First-principles data

non-crystalline In–Ga–Zn oxide with [In]:[Ga]:[Zn] = 10:1:1, O atom (bonded to 3 In; 1.79 Å from the defect) at interstitial H (charge +1; as a hydroxyl; nearest metals Zn at 2.5 Å, In at 2.8 Å, In at 2.9 Å, In at 3.0 Å and In at 3.0 Å)
functional: LAK on r2SCAN geometries
remark: such values missed their lab check; a learned potential made the glass; the structure isn't a minimum in HSE06; includes a lasting rearrangement of the glass
¹⁷O quadrupole coupling constant (C_Q): -3.69 MHz

non-crystalline In–Ga–Zn oxide with [In]:[Ga]:[Zn] = 2:3:1, O atom (bonded to 1 In and 2 Ga; 2.85 Å from the defect) at interstitial H (charge -1; as a hydroxyl; nearest metals Ga at 2.4 Å, Ga at 2.8 Å, Zn at 2.8 Å, In at 2.9 Å and In at 3.1 Å)
functional: HSE06 on r2SCAN geometries
remark: such values missed their lab check; a learned potential made the glass; it may ionize in a larger cell; metals trap two of the electrons, and in HSE06 such forms are almost never as stable as charge +1; includes a lasting rearrangement of the glass
¹⁷O quadrupole coupling constant (C_Q): 5.74 MHz

non-crystalline In–Ga–Zn oxide with [In]:[Ga]:[Zn] = 3:1:1, O atom (bonded to 2 In and 2 Zn; 3.13 Å from the defect) at an O vacancy (charge 0; the missing O was bonded to 3 In and 1 Zn; nearest metals In at 2.0 Å, In at 2.1 Å, Zn at 2.5 Å, In at 2.7 Å and Zn at 2.9 Å)
functional: LAK on r2SCAN geometries
remark: such values missed their lab check; a learned potential made the glass; it may ionize in a larger cell
¹⁷O quadrupole coupling constant (C_Q): -2.31 MHz

Ga-Zn-O in the amorphous phase (Ga:Zn at. ratio 1:5), O atom (bonded to 4 Zn; 3.39 Å from the defect) at interstitial H (charge -1; as H on metal; nearest metals Zn at 1.7 Å, Zn at 1.7 Å, Zn at 2.2 Å, Zn at 2.8 Å and Zn at 3.4 Å)
functional: LAK on r2SCAN geometries
remark: such values missed their lab check; a learned potential made the glass; usually not the lowest form at this charge
¹⁷O quadrupole coupling constant (C_Q): -1.23 MHz

Ga-Zn-O in the amorphous phase (Ga:Zn at. ratio 2:1), O atom (bonded to 1 Ga and 2 Zn at 1.81 to 1.94 Å), quenched sample no. 6, free of defects
functional: r2SCAN with semicore states
remark: such values missed their lab check; a learned potential made the glass
¹⁷O quadrupole coupling constant (C_Q): 4.14 MHz

In-Ga-O in the amorphous phase (In:Ga at. ratio 1:5), O atom (bonded to 3 Ga; 2.92 Å from the defect) at an O vacancy holding one H (charge +1; as H on metal; the missing O was bonded to 3 Ga; nearest metals Ga at 1.7 Å, Ga at 2.1 Å, Ga at 2.2 Å, Ga at 3.4 Å and Ga at 3.6 Å)
functional: LAK on r2SCAN geometries
remark: such values missed their lab check; a learned potential made the glass; the structure isn't a minimum in HSE06
¹⁷O quadrupole coupling constant (C_Q): 5.94 MHz

In-Zn-O in the amorphous phase (In:Zn at. ratio 1:1), O atom (of a hydroxyl; neighbours Zn at 2.01 Å (which has 3 O), In at 2.17 Å (5 O); H at 1.001 Å; 1.0 Å from the defect) at an O vacancy holding two H (charge +2; as one H on metal and a hydroxyl; the missing O was bonded to 3 In and 1 Zn; nearest metals Zn at 1.8 Å, In at 2.2 Å, In at 2.3 Å, In at 2.8 Å and In at 3.0 Å)
functional: HSE06 on r2SCAN geometries
remark: such values missed their lab check; a learned potential made the glass; the sign means little, as η is near 1
¹⁷O quadrupole coupling constant (C_Q): -4.11 MHz
EFG tensor asymmetry: 0.90

non-crystalline In–Ga–Zn oxide with [In]:[Ga]:[Zn] = 1:3:2, O atom (bonded to 1 In, 1 Ga and 2 Zn; 2.51 Å from the defect) at an O vacancy (charge +2; the missing O was bonded to 2 Ga and 1 Zn; nearest metals Ga at 1.9 Å, Zn at 2.1 Å, Ga at 2.6 Å, Ga at 3.2 Å and Zn at 3.3 Å)
functional: DFT (r2SCAN)
remark: such values missed their lab check; a learned potential made the glass
¹⁷O quadrupole coupling constant (C_Q): -2.21 MHz
EFG tensor asymmetry: 0.41

amorphous Ga-Zn oxide (Ga:Zn = 1:1), O atom (bonded to 2 Ga and 1 Zn at 1.82 to 1.96 Å), defect-free, quenched sample 3
functional: LAK on r2SCAN geometries
remark: such values missed their lab check; a learned potential made the glass
¹⁷O quadrupole coupling constant (C_Q): 4.24 MHz

amorphous In-Ga-Zn oxide (In:Ga:Zn = 1:3:6), O atom (bonded to 2 Ga and 1 Zn; 3.17 Å from the defect) at interstitial H (charge -1; as H on metal; nearest metals Zn at 1.7 Å, Ga at 1.9 Å, Ga at 2.8 Å, In at 2.8 Å and Zn at 2.9 Å)
functional: DFT (r2SCAN)
remark: such values missed their lab check; a learned potential made the glass; usually not the lowest form at this charge
¹⁷O quadrupole coupling constant (C_Q): 5.22 MHz
EFG tensor asymmetry: 0.27

In-Ga-O in the amorphous phase (In:Ga at. ratio 2:1), O atom (bonded to 3 In and 1 Ga at 1.98 to 2.14 Å), quenched sample no. 8, free of defects
functional: r2SCAN with semicore states
remark: such values missed their lab check; a learned potential made the glass
¹⁷O quadrupole coupling constant (C_Q): 1.77 MHz

amorphous In-Zn oxide (In:Zn = 1:2), O atom (bonded to 2 In and 3 Zn; to 1 In and 3 Zn without the defect; 3.62 Å from the defect) at an O vacancy holding two H (charge +2; as one H on metal and a hydroxyl; the missing O was bonded to 2 In and 2 Zn; nearest metals Zn at 1.9 Å, In at 2.4 Å, Zn at 2.7 Å, In at 2.7 Å and Zn at 3.1 Å)
functional: DFT (r2SCAN)
remark: such values missed their lab check; a learned potential made the glass
¹⁷O quadrupole coupling constant (C_Q): 3.45 MHz
EFG tensor asymmetry: 0.61

amorphous In-Zn oxide (In:Zn = 5:1), O atom (bonded to 4 In at 2.18 to 2.28 Å) (the higher in coupling of 2 such), defect-free, quenched sample 6
functional: r2SCAN with semicore states
remark: such values missed their lab check; a learned potential made the glass
¹⁷O quadrupole coupling constant (C_Q): 1.86 MHz

amorphous In-Ga-Zn oxide (In:Ga:Zn = 2:1:3), O atom (bonded to 3 In and 1 Zn at 1.90 to 2.28 Å), defect-free, quenched sample 3
functional: r2SCAN with semicore states
remark: such values missed their lab check; a learned potential made the glass
¹⁷O quadrupole coupling constant (C_Q): 1.52 MHz

non-crystalline In–Ga–Zn oxide with [In]:[Ga]:[Zn] = 1:4:1, O atom (bonded to 1 In, 1 Ga and 1 Zn at 1.82 to 2.12 Å), quenched sample no. 8, free of defects
functional: LAK on r2SCAN geometries
remark: such values missed their lab check; a learned potential made the glass
¹⁷O quadrupole coupling constant (C_Q): 4.85 MHz

Ga2O3 in the amorphous phase, O atom (bonded to 3 Ga; to 2 Ga without the defect; 2.47 Å from the defect) at interstitial H (charge -1; as H on metal; nearest metals Ga at 1.7 Å, Ga at 1.8 Å, Ga at 2.6 Å, Ga at 2.9 Å and Ga at 3.2 Å)
functional: DFT (r2SCAN)
remark: such values missed their lab check; a learned potential made the glass; usually not the lowest form at this charge; the sign means little, as η is near 1
¹⁷O quadrupole coupling constant (C_Q): -4.88 MHz
EFG tensor asymmetry: 0.96

non-crystalline In–Ga–Zn oxide with [In]:[Ga]:[Zn] = 3:2:1, O atom (bonded to 3 In and 1 Zn; 2.79 Å from the defect) at an O vacancy with one H 2.4 Å away (charge -1; as H on metal; the missing O was bonded to 1 In, 1 Ga and 2 Zn; the metals nearest to the vacant site are In at 1.7 Å, In at 1.9 Å, Ga at 2.5 Å, In at 2.5 Å and In at 3.4 Å)
functional: HSE06 on r2SCAN geometries
remark: such values missed their lab check; a learned potential made the glass; it may ionize in a larger cell; metals trap two of the electrons, and in HSE06 such forms are almost never as stable as charge +1
¹⁷O quadrupole coupling constant (C_Q): -2.20 MHz

In-Zn-O in the amorphous phase (In:Zn at. ratio 1:3), O atom (bonded to 1 In and 3 Zn; 2.97 Å from the defect) at an O vacancy (charge +2; the missing O was bonded to 2 In and 2 Zn; nearest metals Zn at 2.1 Å, Zn at 2.5 Å, In at 2.5 Å, Zn at 2.9 Å and In at 2.9 Å)
functional: LAK on r2SCAN geometries
remark: such values missed their lab check; a learned potential made the glass; includes a lasting rearrangement of the glass
¹⁷O quadrupole coupling constant (C_Q): -1.79 MHz

amorphous Ga-Zn oxide (Ga:Zn = 5:1), O atom (bonded to 3 Ga; 3.67 Å from the defect) at an O vacancy (charge 0; the missing O was bonded to 3 Ga; nearest metals Ga at 1.5 Å, Ga at 1.6 Å, Ga at 2.8 Å, Ga at 3.1 Å and Ga at 3.7 Å)
functional: DFT (r2SCAN)
remark: such values missed their lab check; a learned potential made the glass
¹⁷O quadrupole coupling constant (C_Q): 4.89 MHz
EFG tensor asymmetry: 0.78

amorphous In-Ga oxide (In:Ga = 3:1), O atom (bonded to 3 In and 1 Ga; 2.73 Å from the defect) at an O vacancy (charge +2; the missing O was bonded to 3 In and 1 Ga; nearest metals In at 2.2 Å, Ga at 2.2 Å, In at 2.3 Å, In at 2.5 Å and In at 3.3 Å)
functional: HSE06 on r2SCAN geometries
remark: such values missed their lab check; a learned potential made the glass; the structure isn't a minimum in HSE06
¹⁷O quadrupole coupling constant (C_Q): 2.24 MHz

a-InGaZnO4 (cooling rate 3 K/ps), O atom (bonded to 2 In and 2 Zn; 3.20 Å from the defect) at interstitial H (charge +1; as a hydroxyl; nearest metals Ga at 2.2 Å, Zn at 2.4 Å, Zn at 2.4 Å, Zn at 2.5 Å and In at 2.7 Å)
functional: LAK on r2SCAN geometries
remark: such values missed their lab check; a learned potential made the glass
¹⁷O quadrupole coupling constant (C_Q): 2.09 MHz

non-crystalline In–Ga–Zn oxide with [In]:[Ga]:[Zn] = 2:1:1, O atom (bonded to 3 In and 1 Ga; 2.65 Å from the defect) at an O vacancy holding two H (charge +2; as one H on metal and a hydroxyl; the missing O was bonded to 1 In, 2 Ga and 1 Zn; nearest metals Ga at 1.7 Å, Zn at 2.0 Å, In at 2.2 Å, Ga at 2.9 Å and In at 3.8 Å)
functional: HSE06 on r2SCAN geometries
remark: such values missed their lab check; a learned potential made the glass
¹⁷O quadrupole coupling constant (C_Q): 1.82 MHz

non-crystalline In–Ga–Zn oxide with [In]:[Ga]:[Zn] = 2:1:2, O atom (bonded to 3 In and 1 Zn at 2.07 to 2.22 Å), quenched sample no. 7, free of defects
functional: r2SCAN with semicore states
remark: such values missed their lab check; a learned potential made the glass
¹⁷O quadrupole coupling constant (C_Q): -1.86 MHz

In-Ga-O in the amorphous phase (In:Ga at. ratio 1:2), O atom (bonded to 1 In and 2 Ga; 3.49 Å from the defect) at an O vacancy holding one H (charge -1; as H on metal; the missing O was bonded to 3 Ga; nearest metals Ga at 1.6 Å, In at 2.2 Å, Ga at 2.3 Å, Ga at 2.9 Å and Ga at 3.4 Å)
functional: LAK on r2SCAN geometries
remark: such values missed their lab check; a learned potential made the glass; metals trap two of the electrons, and in HSE06 such forms are almost never as stable as charge +1
¹⁷O quadrupole coupling constant (C_Q): 4.86 MHz

In-Ga-O in the amorphous phase (In:Ga at. ratio 1:1), O atom (bonded to 1 In and 2 Ga; 3.34 Å from the defect) at interstitial H (charge -1; as a hydroxyl; nearest metals Ga at 2.4 Å, In at 2.5 Å, In at 2.6 Å, Ga at 3.1 Å and In at 3.2 Å)
functional: HSE06 on r2SCAN geometries
remark: such values missed their lab check; a learned potential made the glass; metals trap two of the electrons, and in HSE06 such forms are almost never as stable as charge +1; includes a lasting rearrangement of the glass
¹⁷O quadrupole coupling constant (C_Q): 6.60 MHz

amorphous In-Zn oxide (In:Zn = 2:1), O atom (bonded to 3 In at 2.04 to 2.09 Å) (the higher in coupling of 2 such), defect-free, quenched sample 3
functional: LAK on r2SCAN geometries
remark: such values missed their lab check; a learned potential made the glass
¹⁷O quadrupole coupling constant (C_Q): 5.74 MHz

non-crystalline In–Ga–Zn oxide with [In]:[Ga]:[Zn] = 1:1:2, O atom (bonded to 1 In, 1 Ga and 1 Zn at 1.82 to 2.02 Å), quenched sample no. 7, free of defects
functional: r2SCAN with semicore states
remark: such values missed their lab check; a learned potential made the glass
¹⁷O quadrupole coupling constant (C_Q): 5.46 MHz

non-crystalline In–Ga–Zn oxide with [In]:[Ga]:[Zn] = 1:2:1, O atom (bonded to 2 In and 2 Zn; 3.79 Å from the defect) at an O vacancy holding one H (charge -1; as H on metal; the missing O was bonded to 1 In, 1 Ga and 1 Zn; nearest metals Ga at 1.8 Å, Zn at 2.1 Å, In at 2.6 Å, Zn at 3.0 Å and Ga at 3.2 Å)
functional: DFT (r2SCAN)
remark: such values missed their lab check; a learned potential made the glass; it may ionize in a larger cell; metals trap two of the electrons, and in HSE06 such forms are almost never as stable as charge +1
¹⁷O quadrupole coupling constant (C_Q): 1.10 MHz
EFG tensor asymmetry: 0.54

In2O3 in the amorphous phase, O atom (bonded to 4 In; 2.92 Å from the defect) at interstitial H (charge -1; as H on metal; nearest metals In at 1.8 Å, In at 2.0 Å, In at 3.1 Å, In at 3.2 Å and In at 3.2 Å)
functional: HSE06 on r2SCAN geometries
remark: such values missed their lab check; a learned potential made the glass; usually not the lowest form at this charge
¹⁷O quadrupole coupling constant (C_Q): 1.96 MHz

non-crystalline In–Ga–Zn oxide with [In]:[Ga]:[Zn] = 5:1:3, O atom (bonded to 3 In and 1 Zn; 3.00 Å from the defect) at an O vacancy holding one H (charge -1; as H on metal; the missing O was bonded to 2 In and 2 Zn; nearest metals Zn at 1.7 Å, Zn at 2.0 Å, In at 2.3 Å, In at 2.4 Å and Ga at 3.5 Å)
functional: LAK on r2SCAN geometries
remark: such values missed their lab check; a learned potential made the glass; it may ionize in a larger cell; metals trap two of the electrons, and in HSE06 such forms are almost never as stable as charge +1; the sign means little, as η is near 1
¹⁷O quadrupole coupling constant (C_Q): -1.80 MHz